Computed values

| Formula | Symmetry | Case | Functional | Remark | ⁶⁹Ga isotropic hyperfine coupling [MHz] | ⁶⁹Ga anisotropic hyperfine parameter b (A∥ = a + 2b) [MHz] |
|---|---|---|---|---|---|---|
| beta-Ga2O3 | - | Mo atom occupying a Ga lattice site, charge 0, spin 3/2, on the Ga site with 6 O at a mean 2.00 Å, about Cs symmetry, nucleus: Ga with 6 O at 1.93 to 2.09 Å, 3.12 Å from the atom with the most spin, mean of 2 alike | DD-PBE0 on HSE06 geometries | the isotropic part lacks core polarization | 33.4 | 0.78 |
| wurtzite GaN | P63mc | K on Ga's site, charge 0, spin 1, about Cs symmetry, nucleus: Ga with 4 N at 1.92 to 1.96 Å, 1.96 Å from the atom with the most spin, mean of 2 alike | PBEsol on HSE06 geometries | the isotropic part lacks core polarization | -31.2 | -1.11 |
| zinc-blende GaP | F-43m | Ga vacancy adjacent to a H interstitial, charge 0, spin 1, about C3v symmetry, nucleus: Ga with 4 P at 2.34 to 2.37 Å, 2.34 Å from the atom with the most spin, mean of 3 alike | DD-PBE0 on HSE06 geometries | the isotropic part lacks core polarization | -20.1 | -0.64 |